Simulation summary

## MoOCl3 adsorbed on Mo(110) precovered with 7.1 CH3 per nm², 1.12 nm² cell
r2SCAN+rVV10//rev-vdW-DF2 results
remark: the same calculation in rev-vdW-DF2 missed its lab check on clean surfaces; the layer rearranges into a higher form than its reference, and a lower one may exist
adsorption energy (negative if bound): -3.15 eV